substitutional Cl at the O site in a-InGaZnO with In:Ga:Zn = 2:3:1, O site, originally CN = 4 with r(O–Ga) = 1.94, 2.06 Å and r(O–In) = 2.23, 2.37 Å, EC − EF = 0, w.r.t. ½Cl2 and ½O2; HSE06 (relaxed in HSE06) (remark: a learned potential made the glass; not checked against measurements; one site in one model); defect formation energy, q = +1: 2.17 eV
cyclo-CCH(O)CH2CH2CCHCH2CH_ads at the Ru(0001) surface; optB88-vdW//rev-vdW-DF2 (remark: the same calculation in rev-vdW-DF2 missed its lab check); formation energy taking H2O(g), CH4(g) and H2(g) as reference states: 7.15 eV
atomic Co adsorbed on Co/Si-terminated CoSi(100) precovered with 6.8 SiCl per nm², surface cell area 1.17 nm²; rev-vdW-DF2 (remark: this method missed its lab check on clean surfaces; the layer has a lower arrangement that the search missed); E_f vs. bulk Co: -0.51 eV; change in adsorbate binding energy from the clean surface (positive = weakened, negative = strengthened): -1.63 eV
RhCl adsorbed on Rh(211) precovered with 7.5 O per nm², 1.07 nm² cell; rev-vdW-DF2 (remark: this method missed its lab check on clean surfaces; the layer rearranges into a higher form than its reference, and a lower one may exist); formation energy relative to Rh(s), HCl(g) and H2(g): -0.52 eV; change in adsorbate binding energy from the clean surface (positive = weakened, negative = strengthened): 0.65 eV
N on O's site in amorphous In-Ga-Zn oxide (In:Ga:Zn = 2:1:3), at an O site originally bonded to Zn at 1.85 Å, Zn at 2.10 Å, In at 2.15 Å, Fermi level at the conduction band minimum, against ½N2 and ½O2; HSE (remark: a learned potential made the glass; not checked against measurements, and a related check on crystals missed; a single hole may be bound too weakly; one site in one model); defect formation energy, q = 0: 4.60 eV
Mo(C2H5)F3(ads) on Mo(110); rev-vdW-DF2 (remark: this method missed its lab check); formation energy relative to Mo(s), CH4(g), HF(g) and H2(g): -2.05 eV
single O2 molecule in an interstitial position in low-density (4.75 g/cm³) amorphous InGaZnO4, cavity-adjacent position occupied in the 0 charge state by spin-triplet O2, both O atoms uncoordinated by metal, εF at the CBM, chemical potential taken from O2 gas; r²SCAN (remark: a learned potential made the glass; not checked against measurements, and a related check on crystals missed; without dispersion; one site in one model; in a larger cell the conduction band may take its electrons; includes a lasting rearrangement of the glass); defect formation energy, q = -2: -0.17 eV
adsorbed SiH2N(CH3)2 on the silicon-terminated (210) surface of TiSi (indexed with b < c < a); rev-vdW-DF2 (remark: this method missed its lab check); energy of formation from CH4(g), NH3(g), SiH4(g) and H2(g): -0.02 eV